First-principles data

1. Ba3GaIr2 [P2_1/c]: r2SCAN formation energy -0.39 eV per atom
2. YScAu2Ga2 [P-3m1]: r2SCAN formation energy -0.86 eV per atom
3. BiInLi4O6 [C2]: r2SCAN formation energy -1.77 eV per atom
4. ScZrV2Sb2 [I4mm]: r2SCAN formation energy -0.63 eV per atom